First-principles data

| Crystal | Symmetry | System | Method | Remark | Result |
|---|---|---|---|---|---|
| LaRhS₃ | Pnma | - | r2SCAN+rVV10 | - | crystal density 5.80 g/cm^3; formation energy with respect to competing phases 2 meV atom⁻¹; cohesive energy 5.45 eV/atom |
| Co2MnGe | Fm-3m | - | r²SCAN | - | width of the photon-energy interval showing hyperbolic behaviour 0.00 eV; CIELAB chroma C*ab 9; CIELAB L* 72; a* -3; b* -9; minimum principal-axis plasma energy ħω_p,min 4.89 eV |
| V8O | P42/mnm | temperature: 300, mass of: O, mass: 200.0 | Boltzmann equation in r2SCAN, with O's mass set to 200 | without scattering by electrons; metallic, and in good metals electrons carry most of the heat; the lattice part leaves out scattering by electrons, so may be too high | orientation-averaged phonon thermal conductivity at room temperature from the Boltzmann transport equation using r²SCAN and a modified mass for one element 16.55 W/mK; largest principal value of the r2SCAN BTE lattice thermal conductivity tensor at room temperature with the mass of one element artificially altered 24.33 W/mK; minimum over directions of the lattice thermal conductivity κl at room temperature from r2SCAN Boltzmann transport with mass substitution on one element 12.66 W/mK; r2SCAN-BTE phonon thermal conductivity anisotropy factor (highest/lowest direction) at room temperature after changing the atomic mass of one element 1.92; orientationally averaged lattice thermal conductivity κl at room temperature with monoisotopic elements and mass substitution on one species (Peierls–Boltzmann equation, r2SCAN) 16.57 W/mK; a-axis lattice thermal conductivity κ_lat at room temperature with mass substitution on one element (r2SCAN, phonon BTE) 12.66 W/mK |
| NTc₂ | P6₃/mmc | - | r2SCAN+rVV10 | - | volume per atom 11 Å³/atom |
| MgTa3Fe8 | P3m1 | - | r²SCAN | - | max. atomic moment 2.49 Bohr magnetons; saturation magnetic polarisation Js 1.11 T; magnitude of the spin polarization at the Fermi level 19 %; FM stabilisation energy against the most favourable competing order 10 meV per magnetic atom |
| double perovskite In₂MnNiO₆ | - | - | PBEsol+U, on the structure from r2SCAN+U | - | clamped-ion dielectric permittivity ε(∞) 7.03 |
| AlCu₂InSSe₃ | P1 | - | r²SCAN | - | volume per atom 22 Å³/atom |
| CuNb2CS2 | P3m1 | - | r²SCAN | - | magnetization M 0.0 μ_B/atom |
| Cs₆F₈Pb | R3̄ | - | PBE0, of the electrons alone, at long wavelengths | - | Δn 0.003; index of refraction 1.524 |
| MgNa₂S₆Sn₂ | C2/m | - | r2SCAN+rVV10 | - | crystal density 3.47 g/cm^3; formation energy with respect to competing phases -13 meV atom⁻¹; cohesive energy 3.72 eV/atom |
| tetragonal chalcocite (Cu₂S) | - | - | perturbation theory (r2SCAN) | - | high-frequency dielectric constant ε∞ used in the AMSET calculation 11.7 |
| LiSe₅Sn₄ | I4/m | - | r2SCAN+rVV10 | - | difference in %R between polarizations (λ = 633 nm) 5 points |
| scheelite-type HfO₄Si | I4₁/a | - | r²SCAN | - | highest AO figure of merit for longitudinal acoustic waves 0.57 10⁻¹⁵ s³/kg; max. Brillouin FOM (n⁷p²/ρv) 12.4 10⁻⁹ m² s/kg; pressure coefficient of the mean refractive index -0.39 10⁻³ per GPa; largest stress-optical coefficient 3.69 per TPa |
| BaK₂Mg₂Pb₅ | Immm | - | r²SCAN | - | crystal density 6.20 g/cm^3; formation energy with respect to competing phases 117 meV atom⁻¹; cohesive energy 2.42 eV/atom; D(EF) 0.30 per eV per atom |
| Mg₂S₃Zn | Cc | - | HSE | - | calculated band-gap energy 4.1 eV |
| LiBaP | P-6m2 | - | r²SCAN | - | magnetization M 0.0 μ_B/atom |
| AgBiO₈W₂ | C2/m | - | r²SCAN | - | ε∞ (r2SCAN) 5.15 |
| As₃Ga₅Te₃ | Pc | - | rev-vdW-DF2 | - | crystal density 5.39 g/cm^3; formation energy with respect to competing phases 9 meV atom⁻¹ |
| Ga₂GeS | I4̄2d | - | Boltzmann equation in r2SCAN | - | coherence fraction κC/(κP + κC) at room temperature from r2SCAN BTE calculations 2.18 %; max-to-min anisotropy ratio of the phonon thermal conductivity at room temperature from r²SCAN BTE calculations 1.00; 300 K lattice thermal conductivity (LTC) in the lowest-κ direction from r2SCAN Boltzmann transport calculations 9.35 W/mK; mean ratio of phonon line width to phonon frequency at room temperature (DFT-BTE, r2SCAN) 1.60 %; average lattice thermal conductivity at room temperature (r2SCAN) 9.36 W/mK |
| N₂ScTa | P6₃/mmc | - | r²SCAN | - | crystal density 9.84 g/cm^3; formation energy with respect to competing phases -77 meV atom⁻¹; cohesive energy 7.23 eV/atom; D(EF) 0.01 per eV per atom |
| columbite-type O₆V₂Zn | - | - | AMSET without the carriers' screening of phonons (r2SCAN's bands fitted to HSE06's, with spin-orbit coupling) | - | Fröhlich scattering fraction for electrons in the impurity-free crystal at 900 K 99 %; best-to-worst-axis S²σ ratio at 900 K from AMSET, at the electron concentration that maximizes the best-axis S²σ 2.4; peak n-type thermoelectric power factor S²σ at 900 K along the most favorable axis, from AMSET 1.7 μW/(cm K²); σ (AMSET, ne = 10¹⁹ cm⁻³, T = 900 K) 0.00 S/cm; μn from AMSET at 900 K and 10¹⁹ electrons/cm³ 0.0 cm2/V·s |
| Ge₄La₃Ni₄ | Immm | - | r²SCAN | - | magnetization M 0.0 μ_B/atom |
| Pt2B | Pnnm | - | rev-vdW-DF2 | - | magnetization M 0.0 μ_B/atom |
| NbCrGe | P-62m | - | r2SCAN+rVV10 | - | width of the photon-energy interval showing hyperbolic behaviour 0.00 eV; CIELAB chroma C*ab 2; CIELAB L* 78; a* -2; b* 0.0; minimum principal-axis plasma energy ħω_p,min 1.68 eV |
| MgZn2Se3 | Cc | - | r²SCAN | - | lattice contribution to the thermal conductivity at room temperature, maximized over direction (Boltzmann equation, r2SCAN functional) 12.26 W/mK |
| CdGeRb₂Te₄ | I4̄2m | - | r²SCAN | - | lattice thermal conductivity κa at room temperature from r2SCAN BTE calculations 0.52 W/mK; κL along b at room temperature (r2SCAN, phonon BTE) 0.52 W/mK; κL,c(300 K) from DFT (r2SCAN) + phonon BTE 1.20 W/mK; Λ50 at room temperature (phonon BTE, r2SCAN) 11.7 nm; average lattice thermal conductivity κL at room temperature without isotope scattering (Boltzmann transport equation, r2SCAN) 0.75 W/mK; relative weight of four-phonon processes in the scattering of heat-conducting phonons at room temperature (r2SCAN Boltzmann transport) 12.8 % |
| Tm3S4 | Cmmm | - | r2SCAN+rVV10 | - | photon-energy span of the optically clear window above the lowest-lying plasmon mode 1.61 eV; width of the photon-energy interval showing hyperbolic behaviour 0.26 eV; CIELAB chroma C*ab 14; CIELAB L* 38; a* -4; b* -13 |
| Fe₅Mn₂ | P1̄ | - | r2SCAN+DMFT at 600 K with a fixed double counting | - | relative change in resistivity for a tenfold reduction in the assumed scattering rate 6 %; S²σ (paramagnetic, DMFT, T = 600 K) 0.0 μW/(cm K²); electronic thermal conductivity κe in the paramagnetic state at 600 K from DMFT 16.2 W/mK |
| F₃Sn | Fm3̄m | - | HSE | - | formation energy -2.5 eV/atom |
| CuSc₃Si₂ | Pnma | - | r2SCAN+rVV10 | - | G 63 GPa; elastic modulus (E) 155 GPa |
| O₄SiTh | I4₁/amd | (1 0 0) surface plane | r2SCAN+rVV10 | - | surface energy γ 1.1 J m-2 |
| inverse perovskite Er₃InN | - | (1 0 0) surface plane | GGA-PBEsol | - | surface energy γ 1.3 J m-2 |